First-principles data

Q: What does harmonic transition-state theory on r²SCAN+rVV10//rev-vdW-DF2 give for H–Si bond cleavage in adsorbed SiH on Mo(110), leaving H* and Si* (remark: the same calculation in rev-vdW-DF2 missed its lab check on barriers)?
A: The log10 of the forward rate constant in s⁻¹ at 200 °C is 9.3, the log10 of the forward rate constant in s⁻¹ at 300 °C is 9.9, the log10 of the forward rate constant in s⁻¹ at 400 °C is 10.4 and the log10 of the backward rate constant in site⁻¹ s⁻¹ at 300 °C and unit coverages is 6.7.

Task: estimate the PBEsol ΔSCF on r²SCAN+rVV10 geometries result for a C atom (in C3H8ClOSi; bonded to 2 H and 2 C) of the adsorbed product of the step O-Si(nPr)Cl2* + H2O → O-Si(nPr)Cl(OH)* + HCl (earlier: Si(nPr)Cl3 binds at O-H and loses Cl as HCl) on (101)-oriented α-cristobalite SiO<sub>2</sub> with a single-silanol surface concentration of 4.9 × 10¹⁴ cm⁻² (coverage 0.61 × 10¹⁴ cm⁻²) (remark: its lab check passed, but had no case like this; the product may have lower forms).
Answer: binding energy E<sub>b</sub> of the carbon 1s level with respect to the vacuum level of the surface without adsorbates (calibrated to one measured line) 290.30 eV

Q: What does r²SCAN-D4//ωB97X-D3(BJ) give for the gas-phase oxidative-addition pathway from W(CO)<sub>5</sub> + Si<sub>2</sub>H<sub>6</sub> to W(SiH<sub>3</sub>)<sub>2</sub>(CO)<sub>5</sub> (remark: the same calculation in ωB97M-V missed its lab check on transition metals' reaction enthalpies; the bond is only partly broken in the product)?
A: The Δ<sub>r</sub>H(298 K) is -72.3 kJ mol⁻¹.

Q: What does transition-state theory on ωB97M-V//PBE0-D3(BJ) give for the gas-phase reaction Ir(C5Me5)(chd) + NH3 → Ir(NH2)(chd) + C5Me5H (chd: 1,3-cyclohexadiene) (remark: not checked against measurements; the saddle lies below the separated products; the barrier from the reactants' complex may be much higher)?
A: The base-10 logarithm of the per-molecule reaction rate in s⁻¹ at 200 °C and p(co-reactant) = 100 Pa is -19.7, the base-10 logarithm of the per-molecule reaction rate in s⁻¹ at 300 °C and p(co-reactant) = 100 Pa is -15.9 and the base-10 logarithm of the per-molecule reaction rate in s⁻¹ at 400 °C and p(co-reactant) = 100 Pa is -13.2.

Q: What does HSE06 on r²SCAN+rVV10 geometries give for antipolar o-HfO<sub>2</sub> (Pbca) with 6.25% anion-site N doping compensated by V_O on 3.12% of O sites (supercell of Hf<sub>32</sub>O<sub>58</sub>N<sub>4</sub>, σ<sub>ij</sub> = 0 for all components) (remark: not checked against measurements)?
A: The ΔE<sub>HOMO</sub> relative to the polar Pca2_1 phase, aligned at the anions is 0.22 eV and the conduction-band-minimum shift from the polar Pca21 phase's value, anion-aligned is -0.34 eV.

Q: What does r²SCAN on HSE06 geometries give for N on Al's site in wurtzite AlN (space group P63mc) (charge -3, spin 1/2, about C1 symmetry, nucleus: Al with 4 N at 1.81 to 1.90 Å, 2.33 Å from the atom with the most spin)?
A: The ²⁷Al quadrupolar coupling constant is -7.23 MHz and the spin density integrated over the atom's Voronoi cell is 0.006 electrons.

Q: What does DFT (r2SCAN) give for an O atom (of a hydroxyl; neighbours Zn at 1.92 Å (which has 4 O), In at 2.06 Å (5 O); H at 0.991 Å; 0.99 Å from the defect) at interstitial H (charge -1; as a hydroxyl; nearest metals Zn at 2.4 Å, Ga at 2.5 Å, In at 2.5 Å, In at 3.0 Å and Ga at 3.2 Å) in amorphous In-Ga-Zn-O (In:Ga:Zn = 2:2:1) (remark: such values missed their lab check; a learned potential made the glass; it may ionize in a larger cell; metals trap two of the electrons, and in HSE06 such forms are almost never as stable as charge +1)?
A: The oxygen-17 quadrupolar coupling C_Q is 4.82 MHz and the asymmetry parameter η of the electric field gradient tensor is 0.73.

Q: What does HSE06 on r²SCAN geometries give for a Ga atom (bonded to 4 O; 3.69 Å from the defect) at interstitial H (charge -1; as H on metal; nearest metals Ga at 1.6 Å, Ga at 2.1 Å, Ga at 2.8 Å, Ga at 2.8 Å and Ga at 3.5 Å) in amorphous Ga<sub>2</sub>O<sub>3</sub> (a-Ga<sub>2</sub>O<sub>3</sub>) (remark: such values missed their lab check; a learned potential made the glass; usually not the lowest form at this charge)?
A: The ⁷¹Ga quadrupole coupling C_Q (eQV_zz/h) is 15.6 MHz.

Task: estimate the DFT-PBEsol result for the Si surface vacancy on CuAl<sub>2</sub>-structured Zr<sub>2</sub>Si(101) with mixed Si–Zr termination (most stable bulk-truncated termination) (remark: not checked against measurements; this ideal face wouldn't be stable in equilibrium).
Answer: effective energy of formation at 300 °C with respect to the bulk stoichiometric crystal 1.21 eV

Task: estimate the r²SCAN + T-matrix and Boltzmann transport result for Hf<sub>C</sub> in C (carbon) (space group Fd-3m, #227) (neutral charge state) (remark: this method missed its lab check).
Answer: phonon thermal conductivity at room temperature and a defect density of 1 × 10¹⁷ cm⁻³ 2280 W m⁻¹ K⁻¹, phonon thermal conductivity at room temperature and a defect density of 1 × 10¹⁸ cm⁻³ 2020 W m⁻¹ K⁻¹, phonon contribution to the thermal conductivity at room temperature with 1 × 10¹⁹ defects per cm³ 1220 W m⁻¹ K⁻¹ and κ<sub>ph</sub> (T = 300 K, N<sub>def</sub> = 1 × 10²⁰ cm⁻³) 330 W m⁻¹ K⁻¹

Q: What does HISS + one-dimensional multiphonon theory with HSE06 coupling give for Bi<sub>Hf</sub> in monoclinic hafnia (total magnetic moment 0 μB for q = +1 and 1 μB for q = 0) (remark: one charge is never the lowest (negative U); other routes probably dominate; such values missed their lab check badly, and real capture can be far faster)?
A: The direct nonradiative multiphonon electron capture cross section at room temperature, initial charge state +1 is 1.2e-23 cm².

Task: estimate the rev-vdW-DF2 result for the band of the rock of CH3 bonded to Si (mixed with the wag of SiH2 bonded to C and Ge; 2 modes per cell) at the reacting site after the step SiH3CH3(g) → SiH2CH3* + H* (at two bonded surface atoms (bare Ge and bare Ge)) on otherwise H-covered Ge(110) (1.4 nm² cell) (remark: the product may have lower forms).
Answer: harmonic freq. (intensity-weighted avg.) 834 cm^-1

Task: estimate the r²SCAN with HSE06 band edges + a polaron self-interaction correction result for La<sub>Al</sub> in magnesium aluminate spinel (space group Fd-3m, #227) (under the most favourable growth conditions for the dopant, Δμ_La = -1.4 eV and Δμ_Al = -0.17 eV relative to the elemental phases) (remark: not converged with the cell's size; not checked against measurements).
Answer: E<sub>form</sub> at the VBM (q = +1) 3.29 eV

Task: estimate the PBE0-D3(BJ)//ωB97X-D3(BJ) result for the gas-phase dissociation SnMe3(NEt2) → SnMe3 + NEt2 (remark: not checked against measurements).
Answer: dissociation energy at 0 K 2.54 eV

Q: What does ωB97M-V/SMD//B3LYP-D4 give for the aqueous cleavage of the Si-O bond of SiF3-OSiH3 (a cluster model of SiO2) by water (helped by NH3) (3 further explicit waters, etchant at 1 mol/L, associative path) (remark: this method missed its lab check; in ωB97M-V/SMD it lies below a neighboring minimum, so is no barrier from that side)?
A: The Gibbs free energy of TS2 (2 H transfers) relative to the separated reactants at 25 °C is 5.4 kJ mol⁻¹ and the free energy of TS5 (Si-O bond breaking) at 25 °C with respect to the separated reactants is 1.1 kJ mol⁻¹.

Q: What does r²SCAN with HSE06 band edges + a polaron self-interaction correction give for F<sub>O</sub> in ordered PbZr<sub>0.5</sub>Ti<sub>0.5</sub>O<sub>3</sub> (space group R3m, #160) (9b site, 1 Ti and 1 Zr neighbors at an average distance of 2.05 Å) (remark: the host's gap is unsure; this method missed its lab check)?
A: The (+1/0) defect level above the top of the valence band is 3.25 eV and the (+1/0) defect level below the bottom of the conduction band is 0.63 eV.